{"formula": "tetragonal Mg2VO4", "sg": "I4_1/amd", "xc": "r2SCAN+U", "remark": "the magnetic order is undecided", "largest local moment [Bohr magnetons]": 0.76, "Js [T]": 0.16, "energy of the lowest non-ferromagnetic order relative to the ferromagnetic state [meV per magnetic atom]": 0.0}
{"formula": "Ba2SrLa2Cu2Ti3O15", "sg": "Pma2", "xc": "r2SCAN+U", "formation enthalpy [eV per atom]": -2.99}
{"formula": "orthorhombic Co3Pt", "sg": "Amm2", "xc": "r²SCAN", "net magnetic moment μ [μ_B/atom]": 1.50}
{"formula": "tetragonal Li6CaTe4", "sg": "P4_2/nmc", "xc": "r²SCAN", "electron density-of-states effective mass [m₀]": 0.64, "hole DOS mass [m₀]": 3.57, "r2SCAN-calculated average mh* [m₀]": 1.85, "minimum energy separation to the next conduction band for states near the CBM [eV]": 0.00, "lightest principal electron mass [m₀]": 0.45, "electron effective mass in the heaviest direction [m₀]": 0.56}
{"formula": "monoclinic AuIn18Sb5S36", "sg": "Pm", "xc": "HSEsol", "net magnetic moment μ [μ_B/atom]": 0.00}
{"formula": "orthorhombic SnAs2O5", "sg": "Pbcn", "xc": "HSE", "computed direct band gap [eV]": 2.10, "computed band gap with SOC [eV]": 2.11}
{"formula": "tetragonal MgCdS2", "sg": "P4/mmm", "xc": "HSE", "computed direct band gap [eV]": 2.53, "computed band gap with SOC [eV]": 1.22}
{"formula": "hexagonal niobium diselenide (NbSe2)", "sg": "P-62c", "xc": "r2SCAN+rVV10", "remark": "the magnetic order is undecided", "net magnetic moment μ [μ_B/atom]": 0.30}
{"formula": "CsCuWS4", "sg": "I-4", "case": "(100) surface, against: water", "xc": "r2SCAN+rVV10", "ionization energy (IE) calculated with a semilocal XC functional [eV]": 5.73, "electron affinity χ from a semilocal functional [eV]": 3.78}
{"formula": "trigonal NiPt2S6", "sg": "P-31m", "xc": "r2SCAN+rVV10", "shear modulus G [GPa]": 31, "Young's modulus [GPa]": 75}
{"formula": "tetragonal ThRu3", "sg": "P4/mbm", "xc": "r²SCAN", "mass per unit volume [g cm⁻³]": 12.45, "formation energy with respect to competing phases [meV atom⁻¹]": 68, "cohesive energy [eV per atom]": 6.41, "N(EF) [per eV per atom]": 0.66}
{"formula": "hexagonal CoZn3", "sg": "P6_3/mmc", "xc": "r2SCAN+rVV10", "largest local moment [Bohr magnetons]": 1.47, "Js [T]": 0.00, "magnitude of the spin polarisation P at the Fermi energy [%]": 0.00, "energy of the lowest non-ferromagnetic order relative to the ferromagnetic state [meV per magnetic atom]": -75}